Y2SiS (I4_1/amd, no. 141) by DFT-PBEsol → DOS within ~0.4 eV of E_F 0.290 states/eV per atom, G_Hill 52.41 GPa, VRH Young's modulus 129.7 GPa, elastic constant C11 203.2 GPa, elastic constant C12 23.94 GPa, elastic constant C13 21.76 GPa
Fe8Al (I4/mmm), Co substituting for Fe (next to 1 Al and 13 Fe), 1 in 24 by DFT-HSE06 → DOS within ~0.4 eV of E_F 0.367 states/eV per atom, spin polarisation near the Fermi level -42.78 %, net spin magnetisation per cell 66.18 Bohr magnetons, largest atomic spin magnetic moment 3.040 Bohr magnetons
Mn3FePt2Al6 (I4mm, no. 107) by BEEF-vdW → DOS within ~0.4 eV of E_F 0.662 states/eV per atom, spin polarisation near the Fermi level -53.73 %, largest atomic spin magnetic moment 1.756 Bohr magnetons
Ti4AlGeC2 (P-6m2, no. 187), V_Ge^0, 32-atom simulation cell by DFT (LDA) → DOS within ~0.4 eV of E_F 0.500 states/eV per atom
Sc2FeRuCo4C2 (I4/mmm, no. 139) by LDA (VWN) → DOS within ~0.4 eV of E_F 0.756 states/eV per atom, spin polarisation near the Fermi level -17.29 %, largest atomic spin magnetic moment 0.431 Bohr magnetons
Zr5NbC6 (C2/m, no. 12), Si_C (site 2 of 2), 1 in every 18 substituted by r2SCAN+D3(BJ) → DOS within ~0.4 eV of E_F 0.207 states/eV per atom
Hf4Nb2Al3C3 (C2/c) by SCAN+rVV10 → DOS within ~0.4 eV of E_F 0.334 states/eV per atom
palladium silicide (P31m, no. 157), Rh_Pd (4-fold site), 1 in every 18 substituted by DFT-PBEsol → DOS within ~0.4 eV of E_F 0.268 states/eV per atom
Nb3Mo4 (R3m, no. 160), Mo_Nb^0 (site 3 of 3), 28-atom simulation cell by DFT-PBEsol → DOS within ~0.4 eV of E_F 0.544 states/eV per atom
Hf2Ge (I4/mcm), Zn substituting for Ge, 1 in 8 by r2SCAN+SOC → DOS within ~0.4 eV of E_F 0.531 states/eV per atom
Sr2Pd3InSn4 (P-4m2, no. 115), In_i^0, 30-atom simulation cell by BEEF-vdW → DOS within ~0.4 eV of E_F 0.372 states/eV per atom
CaNiGa6 (P4/mmm, no. 123) by DFT-PBEsol → DOS within ~0.4 eV of E_F 0.277 states/eV per atom
La4Fe4Si3Ge5 (Cm, no. 8) by DFT-PBEsol → DOS within ~0.4 eV of E_F 0.582 states/eV per atom, mixing enthalpy with respect to P21/m LaFeSi2 and P21/m LaFeGe2 -9.922 meV atom⁻¹
Zr5RuSb3 (P6_3/mcm, no. 193), Si_Sb, 1 in every 12 substituted by rev-vdW-DF2 → DOS within ~0.4 eV of E_F 0.694 states/eV per atom
MgRh2 (Fd-3m, no. 227) by LDA+SOC → DOS within ~0.4 eV of E_F 1.053 states/eV per atom
HfZrC2 (P-3m1) by optB88-vdW → DOS within ~0.4 eV of E_F 0.153 states/eV per atom
IrSn4 (P4/nbm, no. 125) by LAK → DOS within ~0.4 eV of E_F 0.319 states/eV per atom
CoRhPtAl4 (C2/m, no. 12) by optB88-vdW → DOS within ~0.4 eV of E_F 0.345 states/eV per atom
Sc4CSe3 (Cmmm, no. 65) by WC → DOS within ~0.4 eV of E_F 0.373 states/eV per atom
TiV2Mn (Immm, no. 71), Ti_V^0, 36-atom simulation cell by DFT-HSE06 → DOS within ~0.4 eV of E_F 0.734 states/eV per atom
Ag9In2Bi (P4/mmm, no. 123), V_Ag^0 (site 2 of 4), 24-atom simulation cell by r2SCAN+D4 → DOS within ~0.4 eV of E_F 0.292 states/eV per atom
Hf3Fe2In3 (P31m, no. 157) by BLYP → DOS within ~0.4 eV of E_F 0.786 states/eV per atom
Mn3Fe2Ge3 (Fmmm, no. 69) by TM → DOS within ~0.4 eV of E_F 0.628 states/eV per atom, spin polarisation near the Fermi level -23.49 %, largest atomic spin magnetic moment 2.189 Bohr magnetons
TiNb2Ge2 (P4/mbm, no. 127) by DFT-r2SCAN → DOS within ~0.4 eV of E_F 0.372 states/eV per atom
V6RhGa (Pm-3, no. 200) by DFT-PBEsol → DOS within ~0.4 eV of E_F 1.112 states/eV per atom
Au4Cu (C2/m, no. 12), Au_Cu^0, 30-atom simulation cell by DFT-PBEsol → DOS within ~0.4 eV of E_F 0.284 states/eV per atom
Sc4BiSb2 (I-42d, no. 122), Sc_i^0, 28-atom simulation cell by SOGGA → DOS within ~0.4 eV of E_F 0.978 states/eV per atom
W7Mo5 (Cmmm), neutral W-on-Mo antisite (site 3 of 3), 24-atom cell by DFT-PBEsol → DOS within ~0.4 eV of E_F 0.555 states/eV per atom
ScFe5Ga7 (Imm2, no. 44) by DFT-r2SCAN → DOS within ~0.4 eV of E_F 0.427 states/eV per atom, spin polarisation near the Fermi level -17.51 %, largest atomic spin magnetic moment 2.707 Bohr magnetons
beta1-Cu3Al (Fm-3m) by DFT-HSE06 → DOS within ~0.4 eV of E_F 0.222 states/eV per atom
HfRuPdGa (I-4m2, no. 119), H_i^0, 32-atom simulation cell by DFT-HSE06 → DOS within ~0.4 eV of E_F 0.233 states/eV per atom
TiMo3Se2Te6 (P3m1), neutral Se vacancy (next to 3 Ti), 36-atom cell by r2SCAN+SOC (remark: doubtful: a reported test of magnetic order or of stability may not show what is said of it) → DOS within ~0.4 eV of E_F 0.163 states/eV per atom